At the DFT-r2SCAN level, monoclinic Pb2Si4C3Ge3 in Cm shows a mean distance from Pb to its 2 nearest neighbours of 2.396 Å.